DFT results

Formula; Symmetry; Method; Remark; Result
C6H8NNaO5; #46; r2SCAN+rVV10 shifted to the HSE06 gap; -; "real part of the refractive index for E ∥ a at 589 nm 1.45; b-axis refractive index at 589 nm 2.48; n (E ∥ c, λ = 589 nm) 1.81"
Fe2As3; R-3c; DFT (r2SCAN); -; "number of electrons in occupied 3d states per Fe atom 6.9; occupied Fe 3d band center relative to the Fermi level -2.63 eV; number of electrons in occupied 4s states per As atom 1.7; occupied As 4s band center relative to the Fermi level -11.43 eV; number of electrons in occupied 4p states per As atom 3.5; occupied As 4p band center relative to the Fermi level -3.78 eV"
Fr3UCl6; P21/c; r2SCAN+U; -; "average QTAIM charge of Fr 0.89 e; average QTAIM charge of U 2.13 e; average QTAIM charge of Cl -0.80 e"
Ta3MoCo2; Fmm2; DFT (r2SCAN); -; "elastic stiffness constant C11 418 GPa; elastic stiffness constant C12 150 GPa; elastic stiffness constant C13 169 GPa; elastic stiffness constant C22 353 GPa; elastic stiffness constant C23 224 GPa; elastic stiffness constant C33 370 GPa"
SrGeN2; C2/c; DFT (r2SCAN); -; formation energy -0.73 eV per atom
Ti5Ni4Ir; P4/mmm; DFT (r2SCAN); -; "400–700 nm absorption cross section per volume of a sphere in water in the small-particle limit 11 μm²/μm³; 700–1350 nm absorption cross section per volume of a sphere in water in the small-particle limit 7.0 μm²/μm³"
Na2Po5; #12; r2SCAN+rVV10; -; "Im ε_inter at ħω = 3 eV 8.3; Im ε_inter at ħω = 5 eV 4.8"
Cs5Ga3Se7; C2/m; r2SCAN+rVV10 shifted to the HSE06 gap; -; "lowest photon energy with direct absorption coefficient α_dir ≥ 1 μm⁻¹ 3.60 eV; calculated absorption edge offset above E_g 0.34 eV; lowest photon energy with direct absorption coefficient α_dir ≥ 10 μm⁻¹ 4.15 eV; absorption coefficient at 589 nm from direct transitions 0.00 per μm; ideal solar cell efficiency for a 0.5 μm thick absorber with direct absorption only 1.0 %"
K4U3TiN8; #5; DFT (r2SCAN); -; total magnetic moment per atom 0.00 μ_B/atom
skutterudite Sn3Ir2S3; #148; DFT (r2SCAN); -; energy separation between the two highest valence bands 0.62 eV
YHf2In4; #139; DFT (r2SCAN); -; "real permittivity ε′ at 633 nm 6.0; optical dielectric constant (imaginary part, 633 nm) 16"
K2IrBr4F2; #12; r2SCAN+rVV10; -; mean Ir spin magnetic moment including the spin polarization it induces 1 Bohr magnetons
LaCe3Pr2N6; #12; DFT (r2SCAN); -; "unscreened plasma frequency 2.34 eV; root-mean-square Fermi velocity 2.59 ×10⁵ m/s; product of resistivity and mean free path 27.9 ×10⁻¹⁶ Ω m²; ħω_p,min 1.90 eV; max. plasma freq. 2.63 eV; ρλ along the most favorable axis 23.0 ×10⁻¹⁶ Ω m²"
Rb2Al2O(AsO4)2; #2; DFT (r2SCAN); -; "Al quadrupolar coupling magnitude 8.64 MHz; highest zero-field quadrupole resonance frequency of the Al nuclei 2.59 MHz; main component V_zz of the EFG tensor at As -10.6 ×10²¹ V/m²; As-site field-gradient asymmetry parameter 0.10; As quadrupolar coupling magnitude 80.1 MHz; highest zero-field quadrupole resonance frequency of the As nuclei 40.1 MHz"
Au2SiTe3; Imm2; r2SCAN+rVV10; metallic, and in good metals electrons carry most of the heat; "B/G 3.43; longitudinal sound velocity 3.31 km s⁻¹; transverse acoustic velocity 1.51 km s⁻¹; Debye-averaged speed of sound 1.71 km s⁻¹; Debye temperature 165 K; κ_ph,min 0.37 W m⁻¹ K⁻¹"
DyIrGe2; #71; DFT (r2SCAN); -; "reflectivity (450 nm) 44 %; reflectivity (550 nm) 43 %; reflectivity (633 nm) 42 %; reflectivity (650 nm) 41 %"